DFT (r2SCAN) run on amorphous InGaZnO4 (cooled at 3 K/ps), O atom (bonded to 2 In, 1 Ga and 1 Zn; 3.07 Å from the defect) at an O vacancy holding two H (charge 0; as two H on metals; the missing O was bonded to 2 In and 1 Ga; nearest metals Ga at 1.9 Å, In at 2.0 Å, In at 2.5 Å, Zn at 3.1 Å and Ga at 3.4 Å) (remark: not checked against measurements; a learned potential made the glass; with the core hole its sign may differ) finished: initial-state ΔBE(O 1s) vs. the O mean in the defect-free film = -0.07 eV, initial-state ΔBE(O 1s) vs. the same atom without the defect = -0.04 eV